DFT results

Q: What does r²SCAN+rVV10 give for a Cl atom (in BCl2; bonded to B; one of 2 alike) of the adsorbed product of the step Si-H* + BCl3 → Si-BCl2* + HCl on Si(100)-(2×1), with one H on each dimer atom (coverage 0.85 per nm²) (remark: the product may have lower forms)?
A: The bond length Cl-B is 1.75 Å and the height above the adsorbate-free surface's top heavy atom is 3.0 Å.